r2SCAN meta-GGA predicts that trigonal Pb₂MgS₂Se (space group P3̄m1) has a hole mass (harmonic mean over directions) of 0.256 m_e.

r²SCAN+SOC gives monoclinic Au₄SnSiS₆ (space group Cm) a hole mass (harmonic mean over directions) of 0.702 m_e.

MS0 predicts that monoclinic As₄Se₅ (space group P2₁/m) has a hole mass (harmonic mean over directions) of 0.812 m_e.

MVS gives hexagonal intermetallic LiBa₂CuBi₂ (space group P6̄m2) a hole mass (harmonic mean over directions) of 0.123 m_e.

rVV10 gives PtTeO3 (space group P21/m) (remark: doubtful) a hole mass (harmonic mean over directions) of 2.065 m_e.

r2SCAN meta-GGA gives rhombohedral lithium indium oxide (LiInO₂) (space group R3̄m) (remark: doubtful) a hole mass (harmonic mean over directions) of 1.165 m_e.

r2SCAN meta-GGA predicts that monoclinic Cd₇S₄TeSe₂ (space group Cm) has a hole mass (harmonic mean over directions) of 0.384 m_e, a highest zone-centre vibration of the computed cell of 285.6 cm⁻¹ and an energy of mixing from Cd7S4Se3 and Cd7S4Te3 in the Imm2 structure of 1.595 meV/atom.

DFT (PBEsol) predicts that monoclinic Mg₂CdZnSeS₃ (space group Pm) has a hole mass (harmonic mean over directions) of 0.481 m_e, a shear modulus (Hill average) of 19.56 GPa, a Young's modulus (Hill average) of 52.86 GPa, a highest zone-centre vibration of the computed cell of 358.8 cm⁻¹, an energy of mixing from Mg2CdZnSe4 and Mg2CdZnS4 in the Amm2 structure of 6.658 meV/atom and a Poisson's ratio (Hill average) of 0.351.